First-principles data

We ran r²SCAN on keithconnite (Pd₂₀Te₇) and found that its ρ_calc is 10.80 g/cm3, its formation energy ΔEcp relative to the most competing phases is 0 meV atom⁻¹, its crystal binding energy relative to isolated atoms is 3.91 eV per atom and its DOS at the Fermi level is 0.47 per eV per atom. We ran r²SCAN on MgOSr (P4/nmm, #129) (spin-paired calculation) and found that its ρ_calc is 2.84 g/cm3, its crystal binding energy relative to isolated atoms is 3.95 eV per atom and its DOS at the Fermi level is 0.497 per eV per atom.